According to r2SCAN+rVV10, the band of the O-H stretch of weakly hydrogen-bonded OH bonded to Si (the higher in wavenumber of 2 such; 2 modes per cell) at the reacting site before the step O-H* + SiH3(NiPr2) → O-SiH3* + HNiPr2 on α-cristobalite SiO2(101) with 4.9 single silanols per nm² (1.6 nm² cell) has a mean bond length ⟨r⟩ of the stretching bonds of 0.964 Å, a Cartesian interatomic force constant along the bond of 48.9 eV/Å² and a H···O hydrogen-bond length of 2.55 Å.